Simulation summary

r2SCAN meta-GGA predicts that calcium yttrium oxide (Ca₆Y₂O₉) (P3̄m1) has a formation energy of -3.37 eV per atom.

r2SCAN meta-GGA gives titanium tungsten oxide (Ti₂WO₇) (C2/m) a mean atomic volume of 12.6 Å³ per atom.

r2SCAN+U predicts that sodium nickel oxide (NaNi₂O₄) (P2₁/m) (remark: the magnetic order is undecided) has a maximum local magnetic moment of 0.94 μ_B, a magnetisation μ_0M of 0.15 T and an energy change from FM to the most stable non-FM ordering of 0.0 meV per magnetic atom.

r2SCAN meta-GGA predicts that magnesium oxide (P6₃/mmc) has a shear modulus of 98 GPa and an E-modulus of 244 GPa. Measurements on MgO (cubic, Fm-3m) find a Young's modulus of 320 GPa. Measurements on MgO (periclase, Fm-3m) find a shear modulus of 130.3 GPa (298 K).

r2SCAN meta-GGA predicts that Bi2O3 (Pa-3) has a crystal density of 8.49 g/cm³, an energy above the convex hull of competing phases of 28 meV per atom and an atomization energy per atom of 3.87 eV per atom. Measurements on Bi2O3 (P21/c) find a cohesive energy of 1735.6 kJ/mol (298.15 K, enthalpy of atomisation at 298 K). Measurements on Bi2O3 (bismite, P21/c) find a density of 9200 kg/m³ (298 K).

r2SCAN meta-GGA gives lithium nickel oxide (LiNi₃O₄) (Pm3̄m) a maximum local magnetic moment of 1.43 μ_B, a magnetisation μ_0M of 0.00 T, a modulus of the electron spin polarization P(E_F) of 0.00 % and an energy change from FM to the most stable non-FM ordering of -25 meV per magnetic atom.

r2SCAN meta-GGA predicts that monoclinic calcium carbide-III has a self-trapping energy E_ST of a hole of 0.46 eV and a hole polaron level depth (ε_pol − E_VBM) of 1.11 eV.

r2SCAN meta-GGA predicts that the (112̄0) facet of lanthanum neodymium oxide (La₅Nd₃O₁₂) (P3m1) has a surface energy γ of 1.31 J/m2.

r2SCAN meta-GGA predicts that the (100) surface of MnCoP (Pnma) has a surface energy γ of 1.97 J/m2.

r2SCAN+rVV10 predicts that cesium copper gold sulfide (Cs₂Cu₃Au₃S₄) (P3̄m1) has a crystal density of 6.08 g/cm³, an energy above the convex hull of competing phases of 60 meV per atom and an atomization energy per atom of 3.67 eV per atom.

r2SCAN meta-GGA gives BaSrTi₂Si₂O₁₀ (Pc) a calculated E_g^SOC of 3.31 eV.

r2SCAN meta-GGA predicts that Fe7Be6Al (P4/mmm) has an incompressibility of 153 GPa.

r2SCAN+rVV10 predicts that cesium tungsten sulfide (CsWS₃) (C2/m) has a net magnetization of 0.00 μB/atom.

r2SCAN meta-GGA gives the (100) facet of intermetallic Li₂Pt₃Cu₂ (Ibam) a WF of 3.77 eV.

optB86b-vdW gives SnGeTe2 (Pmn21) a crystal density of 6.23 g/cm³ and an energy above the convex hull of competing phases of 44 meV per atom.

r2SCAN meta-GGA gives aluminum niobium oxide (AlNbO₃) (P2₁) a formation energy of -2.92 eV per atom.

r2SCAN meta-GGA gives Na₂MgAl₁₀O₁₆F₂ (P3m1) a net magnetization of 0.00 μB/atom.

r2SCAN meta-GGA predicts that LaSc(BO3)2 (P21/m) (remark: without LO-TO splitting) has a highest phonon wavenumber at q = 0 (without LO–TO splitting) of 1391 cm⁻¹.

r2SCAN+U predicts that lithium nickel oxide (LiNi₄O₈) (C2/m) has a calculated direct gap E_g^dir of 0.79 eV.

r2SCAN+rVV10 gives potassium indium bromide (K₅In₄Br₉) (I4/mmm) a crystal density of 3.63 g/cm³, an energy above the convex hull of competing phases of 30 meV per atom and an atomization energy per atom of 2.98 eV per atom.

r2SCAN meta-GGA gives intermetallic Ti₅NiCd₂ (P4mm) a mean atomic volume of 17.0 Å³ per atom.

r2SCAN meta-GGA predicts that the (111) surface of Ac2MgGeO6 (C2/m) has a surface energy γ of 1.35 J/m2.

r2SCAN+U+rVV10 predicts that BiCuO2 (P2/c) has a crystal density of 7.10 g/cm³ and an energy above the convex hull of competing phases of 132 meV per atom.

r2SCAN meta-GGA gives aluminum hafnium tantalum nitride (AlHf₂TaN₄) (P6₃mc) a mean atomic volume of 11.2 Å³ per atom.